{"compound": "magnesium tin oxide (Mg6SnO8)", "space_group": "Fm-3m, #225", "system": "Sb-for-Sn substitution", "method": "r2SCAN with HSE06 band edges", "remark": "further charges may be stable; The perfect crystal gains by a distortion that a defect or a carrier set off in another calculation, so it is probably unstable at 0 K, and these numbers are for the undistorted form", "unpaired electrons (charge +1)": 0.00, "unpaired electrons (charge 0)": 1}
{"compound": "titanium tin oxide (TiSn2O4)", "space_group": "P42/mbc, #135", "system": "Sn on the Ti site, in the growth that favours it most", "method": "r2SCAN with HSE06 band edges", "remark": "further charges may be stable", "formation energy with Fermi level in mid gap [eV]": 0.35}
{"compound": "copper gallium vanadium oxide (Cu3GaV4O14)", "space_group": "P1, #1", "system": "(001) surface, Cu termination above O and O", "method": "r2SCAN+U", "mean surface energy [J/m²]": 0.55, "mean tensile surface stress averaged over directions [N/m]": -0.6}
{"compound": "Cs2Ba3Cu2Sb2S10", "space_group": "C2/m", "system": "interstitial H, in the growth that favours it most", "method": "r2SCAN+rVV10 with HSE06 band edges", "formation energy with Fermi level at valence band top (charge +1) [eV]": 0.41, "formation energy with Fermi level at valence band top (charge -1) [eV]": 2.32}
{"compound": "In2Ti2O7", "space_group": "C2/m", "system": "(010) surface, ending in In over 2 O, from the bulk band edges", "method": "r²SCAN", "electron affinity [eV]": 3.52}
{"compound": "Y0.75Sc0.25VO4", "space_group": "I41/a", "system": "random alloy", "method": "r²SCAN", "formation energy [eV per atom]": -3.22}
{"compound": "ordered NiGe0.125Si0.875(01-1) surface", "space_group": "P-1, #2", "system": "Si termination above Ni, Si and Ni", "method": "r²SCAN", "outer atoms move out from slab middle (Si) [Å]": -0.24}
{"compound": "Hg2AsO4F", "space_group": "C2/c, #15", "method": "r²SCAN", "formation energy [eV per atom]": -1.08}
{"compound": "intermetallic Co2FeAl", "space_group": "Fm-3m, #225", "system": "Zn at infinite dilution", "method": "r²SCAN", "remark": "it replaces Al", "heat of solution at saturation [eV]": 0.42, "change of volume [Å³ per solute atom]": -0.4}
{"compound": "hexagonal GaN", "system": "N-site vacancy complexed with an interstitial H atom", "method": "HSE06", "remark": "shallow levels aren't counted", "lowest stable charge [e]": 0}
{"compound": "sodium zinc phosphide (NaZnP)", "space_group": "P4/nmm, #129", "system": "Zn on the Na site", "method": "r2SCAN with HSE06 band edges", "remark": "further charges may be stable", "transition level above valence band (+1/-1) [eV]": 0.99, "transition level below conduction band (+1/-1) [eV]": 0.78}
{"compound": "Sr3Se2S", "space_group": "P-3m1", "system": "(10-11) surface, ending in half a plane of S over Sr, from the bulk band edges", "method": "HSE06", "ionization potential [eV]": 5.40}